{"compound": "cubic Co2Si", "space_group": "Fm-3m", "system": "+2% biaxial strain in the (001) plane", "method": "WC", "density of electronic states g(E) within roughly 0.2 eV on either side of the Fermi level [states/eV per atom]": 1.477, "Fermi-surface average of vF [10⁵ m/s]": 2.924, "degree of spin polarisation around EF [%]": -34.04, "maximum site-projected spin moment [μ_B]": 0.241}
{"compound": "AgHgSbO4", "space_group": "I-4", "method": "GGA-PBEsol", "density of electronic states g(E) within roughly 0.2 eV on either side of the Fermi level [states/eV per atom]": 0.163}
{"compound": "tetragonal ordered Sn0.5Ge1.5Pb3", "space_group": "I-4m2", "method": "GGA-PBEsol", "density of electronic states g(E) within roughly 0.2 eV on either side of the Fermi level [states/eV per atom]": 0.226, "G_Hill [GPa]": 14.40, "VRH Young's modulus [GPa]": 38.25, "C11 [GPa]": 59.24, "C12 [GPa]": 21.03, "C13 [GPa]": 31.17}
{"compound": "WTaNb2C2", "space_group": "P3m1", "method": "HSE06", "density of electronic states g(E) within roughly 0.2 eV on either side of the Fermi level [states/eV per atom]": 0.273}
{"compound": "tetragonal LaV2Si2C", "space_group": "P4/mmm", "method": "LAK", "density of electronic states g(E) within roughly 0.2 eV on either side of the Fermi level [states/eV per atom]": 0.574}
{"compound": "cubic HfIr2In", "space_group": "Fm-3m", "method": "PBEsol+SOC", "density of electronic states g(E) within roughly 0.2 eV on either side of the Fermi level [states/eV per atom]": 0.856, "Fermi-surface average of vF [10⁵ m/s]": 3.040}
{"compound": "trigonal ordered Hf0.5Zr0.5SeTe", "space_group": "P-3m1", "method": "r2SCAN+rVV10", "density of electronic states g(E) within roughly 0.2 eV on either side of the Fermi level [states/eV per atom]": 0.213}
{"compound": "cubic CaCd2In", "space_group": "Fm-3m", "system": "on the lattice of CaAg2In", "method": "r²SCAN", "density of electronic states g(E) within roughly 0.2 eV on either side of the Fermi level [states/eV per atom]": 0.296}
{"compound": "tetragonal ZrNi2Si2", "space_group": "I4/mmm", "method": "GGA-PBEsol", "density of electronic states g(E) within roughly 0.2 eV on either side of the Fermi level [states/eV per atom]": 0.591, "Drude plasma energy ħω_p averaged over directions [eV]": 5.263, "ħω_p,ab [eV]": 4.599, "Drude plasma frequency for light polarized along c [eV]": 6.388, "directionally averaged resistivity–mean free path product [10⁻¹⁶ Ω m²]": 9.490, "basal-plane ρλ [10⁻¹⁶ Ω m²]": 11.44}
{"compound": "tetragonal Sr2BaIn", "space_group": "P4mm", "method": "GGA-PBEsol", "density of electronic states g(E) within roughly 0.2 eV on either side of the Fermi level [states/eV per atom]": 0.912, "Fermi-surface average of vF [10⁵ m/s]": 2.755, "G_Hill [GPa]": 9.85, "VRH Young's modulus [GPa]": 24.65, "C11 [GPa]": 29.01, "C12 [GPa]": 9.57}
{"compound": "hexagonal Nb5In", "space_group": "P-62m", "system": "on the lattice of Zr5In", "method": "optB86b-vdW", "density of electronic states g(E) within roughly 0.2 eV on either side of the Fermi level [states/eV per atom]": 1.495}
{"compound": "rhombohedral Hf2NbN2", "space_group": "R-3m", "method": "HSE06", "density of electronic states g(E) within roughly 0.2 eV on either side of the Fermi level [states/eV per atom]": 0.307}